Computed values

When the reaction Rh(EtCp)(chd)* → Rh(EtCp)* + chd* on Rh(211) precovered with 7.9 O per nm² (1.78 nm² cell, chd: 1,3-cyclohexadiene) is calculated with harmonic transition-state theory on r2SCAN+rVV10//rev-vdW-DF2 (remark: the same calculation in rev-vdW-DF2 missed its lab check on clean surfaces' barriers; the layer rearranges into a higher form than its reference, and a lower one may exist; the slab's lower magnetic state isn't used; may be too fast, as any rise to the separated fragments isn't counted), the log10 of the probability of reaction per impinging gas molecule at 300 °C, provided the layer does not block it is 0.0.
We ran HSE06-D3(BJ)//r2SCAN+rVV10 on the reaction Mg* + 2 Cl* + 2 CNCH3(g) → Mg vacancy + MgCl2(CNCH3)2(g) at a top Mg atom (originally bonded to 5 Cl) on MgCl2(10-14) (1.56 nm² cell) (remark: not checked against measurements) and found that its ΔE_overall per atom removed is 1.57 eV.
We ran rev-vdW-DF2 on a single gallium atom substituted into the ruthenium lattice 2.3 Å beneath the (10-11) face and found that its z(Ga) − z(top atoms of clean surface) is -2.32 angstrom, its off-centre displacement of the gallium atom is 0.05 angstrom, its Ga–Ru nearest-neighbour distance is 2.63 angstrom, its net Bader charge of Ga is 0.49 e and its maximum host-atom displacement Δr_max is 0.06 angstrom.
When an In atom (with a share of the trapped electrons; neighbours O at 2.11, 2.13 and 2.13 Å; nearest metal Ga at 2.63 Å; 1.46 Å from the defect) at an O vacancy (charge 0; the missing O was bonded to 2 In and 1 Ga; nearest metals In at 1.5 Å, Ga at 1.7 Å, Zn at 2.5 Å, In at 2.7 Å and Ga at 3.0 Å) in amorphous InGaZnO4 of low density (4.75 g/cm³) is calculated with r2SCAN (remark: a learned potential made the glass; includes a lasting rearrangement of the glass), the change in atomic-sphere s occupancy Δns (same atom, with the defect minus without) is 0.15.
When a Ga atom (bonded to 4 O; 3.45 Å from the defect) at an O vacancy holding one H (charge +1; as H on metal; the missing O was bonded to 2 In and 2 Ga; nearest metals Ga at 1.8 Å, Ga at 2.6 Å, In at 2.7 Å, Ga at 3.5 Å and Ga at 3.5 Å) in amorphous In-Ga oxide (In:Ga = 2:1) is calculated with HSE06 on r2SCAN geometries (remark: such values missed their lab check; a learned potential made the glass; includes a lasting rearrangement of the glass), the C_Q(⁷¹Ga) is 15.2 MHz.
We ran HSE06 on Li on Ga's site next to interstitial F in wurtzite GaN in P63mc (net spin 0 μB at charge -1 and 1 μB at charge -2) and found that its ΔQ in the one-dimensional configuration coordinate diagram (-1/-2) is 5.93 amu^½ Å and its largest shift in atomic position between the relaxed -1 and -2 charge states is 1.22 angstrom.
We ran HSE06 on Ir substituting for Al in α-aluminum fluoride in R-3c, #167 (remark: this charge state isn't settled) and found that its Ir–F nearest-neighbour bond length for charge +2 is 1.85 angstrom, its Ir dopant offset from the lattice site at q = +2 is 0.01 angstrom, its Ir–F nearest-neighbour bond length for charge +1 is 1.92 angstrom, its Ir dopant offset from the lattice site at q = +1 is 0.00 angstrom, its Ir–F nearest-neighbour bond length for charge 0 is 1.97 angstrom and its Ir dopant offset from the lattice site at q = 0 is 0.00 angstrom.
We ran r2SCAN+rVV10 on perovskite BaTiO3 with 6 La for Ba and 6 Al for Ti in 8 formula units (one quasi-random cell, stress-free, space group Ama2) (remark: not checked against measurements) and found that its proportion of the valence band edge derived from oxygen states is 0.96, its Ti weight at the conduction band minimum (CBM) is 0.84 and its O weight at the conduction band minimum (CBM) is 0.12.
When Pr-doped polar orthorhombic ZrO2 (Pca2₁) with Pr on 12.5% of cation sites and charge-compensating vacancies on 3.12% of O sites (stress-free, one quasi-random Zr28Pr4O62 cell) is calculated with r2SCAN+rVV10 (remark: the polar phase is strongly distorted), the cell volume per cation is 35.00 Å³ and the mean anion polar displacement (fluorite reference) is 0.176 angstrom.
We ran RPBE on S diffusion along the coincidence interface of Ir(111) with bcc Ta(110) (matched at 6:5 surface cells, rotated by 19.5°, Ta strained by 0.8% and -1.3%) (remark: the same calculation in r2SCAN missed its lab check; an idealized interface; metastable, as the host can rebuild around the defect; may depend on the cell's width) and found that its Em(S_Ir–V_Ir) along [-101] is 1.95 eV and its Em(S_Ir–V_Ir) along [1-21] is 1.95 eV.
When F substituting for O adjacent to F substituting for O in sinoite (disilicon dinitride oxide) (charge -1, spin 1/2, about Cs symmetry, nucleus: Si with 3 N at 1.74 to 1.77 Å, 2.94 Å from the atom with the most spin, mean of 2 alike) is calculated with r2SCAN on HSE06 geometries (remark: this charge is never the stable one; the isotropic part lacks core polarization), the ²⁹Si isotropic hyperfine coupling constant is -13.9 MHz and the anisotropic ²⁹Si hyperfine constant b (A∥ = a + 2b) is -1.04 MHz.
We ran PBEsol on the band of the antisymmetric C-H stretch of CH3 bonded to C (4 modes per cell) at the reacting site after the step ZnEt2 → ZnEt* + Et* on clean Ir(111) surface (1.0 nm² cell) (remark: the product may have lower forms) and found that its mean length of the bonds involved in the stretch is 1.108 angstrom.